Computed values

At the r2SCAN level, Pd2Au5Ga (No. 55) shows an interband contribution to ε_2 at 0.5 eV of 132, an interband contribution to ε_2 at 0.75 eV of 67, an interband contribution to ε_2 at 1 eV of 41, an interband contribution to ε_2 at 1.25 eV of 26, an interband contribution to ε_2 at 1.5 eV of 17 and an interband contribution to ε_2 at 2 eV of 13.

According to r2SCAN, Hf2BSe (R-3m) has a bulk modulus of 141 GPa.

At the r2SCAN level, double perovskite LiBa2ReO6 shows a shear modulus μ of 48.9 GPa, a Young's modulus (Y) of 125 GPa, a Poisson coefficient of 0.28, a crystallographic density D_x of 6.99 g/cm3, a B of 94.4 GPa and a universal anisotropy factor A_U of 0.98.

At the r2SCAN level, Fe2CoPd3 (No. 65) shows a bulk modulus of 179 GPa.

According to r2SCAN, Zr2VRh5 (Pbam) has a mean atomic volume of 15 Å3/atom.

At the r2SCAN level, SrTiSiO5 (C2/c) shows an elastic stiffness constant C44 of 23.7 GPa, an elastic stiffness constant C55 of 97.6 GPa, an elastic stiffness constant C66 of 69.6 GPa, an elastic stiffness constant C15 of 52.1 GPa, an elastic stiffness constant C25 of 7.8 GPa and an elastic stiffness constant C35 of -23.6 GPa.

According to r²SCAN+rVV10 shifted to the HSE06 gap, ScPSe4 (No. 12) has a long-wavelength limit of the optical refractive index n_∞ of 2.70, an electronic contribution to the dielectric constant of 7.30, a real part of the complex refractive index at 589 nm of 3.25, an optical anisotropy Δn in the long-wavelength limit of 0.339, a refractive-index anisotropy at 589 nm of 0.787 and a photon energy hν at the 1 per micron onset of direct absorption of 1.97 eV.

According to r²SCAN+rVV10 shifted to the HSE06 gap, RbAg3Br4 (No. 121) has an ordinary refractive index at 589 nm of 2.16 and an index of refraction along c at a wavelength of 589 nm of 1.93.